LuSbO4 (P21212)
functional: SevenNet-0+D3(BJ) (machine-learned potential)
remark: without LO-TO splitting
top zone-centre optical mode: 716 cm⁻¹

hexagonal B2NP (No. 187)
functional: rev-vdW-DF2
remark: without LO-TO splitting
top zone-centre optical mode: 1337 cm⁻¹

tetragonal O6SnSr2Ti (No. 87)
functional: DFT (PBEsol)
remark: without LO-TO splitting
top zone-centre optical mode: 784 cm⁻¹

antifluorite K2Se (No. 225), at the lattice parameters of K2S
functional: PET-MAD-S 1.6+D3(BJ) (machine-learned potential)
remark: without LO-TO splitting
top zone-centre optical mode: 160 cm⁻¹

alpha-BrNTi (No. 59)
functional: PET-OMAD-S+D3(BJ) (machine-learned potential)
remark: without LO-TO splitting
top zone-centre optical mode: 642 cm⁻¹

orthorhombic Hf2KLaO6 (No. 38)
functional: SevenNet-l3i5 (machine-learned potential)
remark: without LO-TO splitting
top zone-centre optical mode: 741 cm⁻¹

tetragonal InLiO2, biaxially strained by -3.6% in the (001) plane
functional: DFT (PBEsol)
remark: without LO-TO splitting
top zone-centre optical mode: 643 cm⁻¹

rhombohedral HfO6SnZn2 (No. 146)
functional: SevenNet-l3i5 (machine-learned potential)
remark: without LO-TO splitting
top zone-centre optical mode: 698 cm⁻¹

monoclinic C3Nb4Ta2 (No. 12), C2/m chemical order, 50% hetero-pairs
functional: MACE-MPA-0 (machine-learned potential)
remark: without LO-TO splitting
top zone-centre optical mode: 606 cm⁻¹

cubic Li4OS (No. 215)
functional: PBEsol+D3(BJ)
remark: without LO-TO splitting
top zone-centre optical mode: 764 cm⁻¹

Hg2SSe (P3m1), -3.6% biaxial strain in the (0001) plane
functional: Stillinger-Weber (force field)
remark: without LO-TO splitting
top zone-centre optical mode: 347 cm⁻¹

cubic BF4InSe (No. 216)
functional: DFT (PBEsol)
remark: doubtful; without LO-TO splitting
top zone-centre optical mode: 1022 cm⁻¹